Simulation summary

Crystal  Symmetry  Functional  Result
rhombohedral Ca3 N1 Sb1  R-3m  r2SCAN  heavier-carrier mean m* 0.65 m₀
orthorhombic calcium scandate  Pnma  r2SCAN  heavier-carrier mean m* 2.23 m₀; average effective mass m* of the heavier charge carrier relative to that of the lighter one 2.11
triclinic Ag1 I1 P6  P-1  r2SCAN  heavier-carrier mean m* 0.64 m₀
orthorhombic In4 S3  Pnnm  r2SCAN  heavier-carrier mean m* 0.40 m₀
orthorhombic Ba3 Pb5 S8  Pmm2  r2SCAN+rVV10  heavier-carrier mean m* 0.54 m₀
trigonal Mg2 Sb2 Sr1  P-3m1  r2SCAN  heavier-carrier mean m* 0.50 m₀
Tl3NbS4  I-43m  r2SCAN  heavier-carrier mean m* 1.92 m₀
rhombohedral potassium thioantimonite  R3m  r2SCAN  heavier-carrier mean m* 4.90 m₀; average effective mass m* of the heavier charge carrier relative to that of the lighter one 4.52
monoclinic magnesium tetraphosphide  P2_1/c  r2SCAN  heavier-carrier mean m* 0.50 m₀
rhombohedral silicon sesquioxide  R-3c  r2SCAN  heavier-carrier mean m* 1.37 m₀; average effective mass m* of the heavier charge carrier relative to that of the lighter one 2.27
Ca5Sb2O2  Pbam  r2SCAN  heavier-carrier mean m* 0.38 m₀
chalcopyrite zinc silicon phosphide  -  r2SCAN  heavier-carrier mean m* 0.46 m₀
cubic As3 Ga4 P1  P-43m  r2SCAN+rVV10  heavier-carrier mean m* 0.37 m₀
triclinic Br2 Ca1 I1 Na1  P-1  r2SCAN+rVV10  heavier-carrier mean m* 2.05 m₀; average effective mass m* of the heavier charge carrier relative to that of the lighter one 5.33
orthorhombic As4 Ca3 In2  Pnnm  r2SCAN+rVV10  heavier-carrier mean m* 0.28 m₀